PdAs2 (Pa-3), S substituting for As, 6.25% S; DFT-PBE; lattice constant a: 6.069 Å; mean distance from the doped site to its 4 nearest neighbours: 2.487 Å; change in volume per atom: -0.320 %
Ga2AlAs3 (P1), neutral vacant Al site (Va_Al) (site 1 of 2), supercell size: 24 atoms, reference: pure elements; DFT (LDA) (remark: doubtful); defect formation energy: 3.62 eV